DFT results

Q³ α-cristobalite SiO2(101) surface (4.9 SiOH nm⁻²), band of the Si-O stretch of O bonded to Hf and Si (mixed with the Hf-O stretch of O bonded to Hf and Si; one mode per cell) at the reacting site after the step Hf-O-H* + TiCl4 → Hf-O-TiCl3* + HCl (earlier: HfCl4 binds at O-H and loses Cl as HCl, then H2O replaces the grafted group's Cl with OH, releasing HCl (three times)), 1.6 nm² surface cell
functional: DFT-PBEsol
remark: the product may have lower forms
average interatomic distance in the bonds that stretch: 1.628 Å

the reaction N2H4* → NH2NH* + H* on Ru(0001) precovered with 2.9 PF3 per nm², 1.02 nm² cell
functional: r2SCAN+rVV10//rev-vdW-DF2
remark: the same calculation in rev-vdW-DF2 missed its lab check on clean surfaces' barriers; any barrier to entering the layer is left out
apparent activation barrier, referenced to the gas-phase reactant: -1.12 eV

wurtzite gallium mononitride, Ce substituting for Ga, charge state +1, free-carrier scattering neglected, defect concentration 1 × 10²⁰ cm⁻³
functional: HSE06 (partly with r2SCAN force constants) + T-matrix and Boltzmann transport
remark: the same calculation in r2SCAN missed its lab check on dopants that give free carriers; the defect's scattering is probably a little low
in-plane (⊥ c) lattice thermal conductivity at 300 K: 94.7 W/m·K
lattice thermal conductivity along the c axis at 300 K: 88.5 W/m·K

N-terminated (10-11) surface of epsilon-phase TaN containing one Sb-on-Ta point defect at a depth of 0.6 Å, antimony relaxes away from the ideal site
functional: RPBE on rescaled rev-vdW-DF2 geometries
remark: the same calculation in rev-vdW-DF2 missed its lab check on pure metals; metastable, as a structure with a displaced host atom lies lower
E_form(Sb_Ta) with respect to SbH3(g) − 3/2 H2(g) and solid Ta: 0.45 eV